DFT results

With r²SCAN+U, we obtain for CrRbF5 (Pmc21, orthorhombic) a volume of 15 Å³ per atom.
With the RPA on the spins' coupling (on r²SCAN+U's orbitals), we obtain for Cu2OF2 (Fddd, orthorhombic) a RPA energy difference ΔE = E(AFM) − E(FM) of -6 meV per magnetic atom.
Calculations on the (011) facet of Al4SiC4 (Pnma, orthorhombic) with r²SCAN+rVV10 yield a γ_surf of 2.1 J/m2.
With r²SCAN, we obtain for the (101) facet of Zn2YNaF8 (I422, tetragonal) (remark: perhaps lowered by a distortion) a γ_surf of 0.5 J/m2.
With r²SCAN, we obtain for the (001) facet of ZnTi2N (Cmcm, orthorhombic) a γ_surf of 1.8 J/m2.
Calculations on the (012) facet of Pb2Na13 (P-1, triclinic) with r²SCAN yield a γ_surf of 0.3 J/m2.
With r²SCAN+rVV10, we obtain for Nb3CoS6 (P6322, hexagonal) an enthalpy of formation of -1.2 eV atom⁻¹.
With r²SCAN, we obtain for Ni2CoTa (Pmmn, orthorhombic) an enthalpy of formation of -0.3 eV atom⁻¹.
With the RPA on a reaction (on r²SCAN's orbitals), we obtain for TiS (P-6m2) a RPA-calculated mean Li half-cell voltage on discharge to 0.05 V of 0.71 V.
With r²SCAN+rVV10, we obtain for the (112) facet of CdAgNaS2 (P2/m, monoclinic) a γ_surf of 0.5 J/m2.
Calculations on SnCu4P10 (R3m, rhombohedral) with HSE yield a calculated direct gap Eg^dir of 1.49 eV.
With r²SCAN+rVV10, harmonic, we obtain for La2LiCsS4 (Cmcm, orthorhombic) (element: Li) a r2SCAN rms vibrational amplitude of Li per Cartesian direction at 298 K of 0.124 angstrom.
With r²SCAN+rVV10, we obtain for ErOI (P4/nmm) (remark: 4f moments left out) a total magnetic moment per atom of 0.0 μB/atom.
Calculations on the (21-30) surface of Tl3OCl (P63/mmc) with r²SCAN+rVV10 yield a γ_surf of 0.3 J/m2.
Calculations on Al2GaP3 (Cc, monoclinic) with r²SCAN yield a D_calc of 2.93 g/cc, a decomposition energy ΔEd (compound minus competing phases) of 3 meV per atom and a cohesive energy (E_coh) of 4.03 eV atom⁻¹.
Calculations on MnBaRbO4 (Pnma, orthorhombic) with r²SCAN+U yield a volume of 17 Å³ per atom.
With diffusion Monte Carlo on cohesion (with LDA's fixed nodes), we obtain for chalcopyrite cadmium silicon arsenide (I-42d, tetragonal) an E_coh (DMC) of 3.04 eV atom⁻¹.
With r²SCAN, we obtain for CaAl4O7 (CA2) (C2/c, monoclinic) an enthalpy of formation of -3.3 eV atom⁻¹. As measured, it has a formation enthalpy of -4023.8 kJ/mol (298 K).
Calculations on the (01-12) facet of tistarite (titanium sesquioxide) with r²SCAN yield a γ_surf of 1.3 J/m2.
Calculations on BaPt2S3 (P41212) with HSE yield a calculated energy gap of 2.1 eV.
With r²SCAN, we obtain for the (111) facet of C54 titanium disilicide a γ_surf of 1.6 J/m2.
With HSE, we obtain for wadsleyite (Mg2SiO4) (Imma) a calculated energy gap of 6.6 eV. Experimentally, Mg2SiO4 (forsterite, Pnma) has a band gap of 7.8 eV.
Calculations on W2CuYbO8 (P2/c, monoclinic) with r²SCAN+U yield an enthalpy of formation of -2.3 eV atom⁻¹.
With r²SCAN+rVV10, we obtain for the (0001) surface of SiH (P-3m1) a VBM depth below vacuum of 5.3 eV.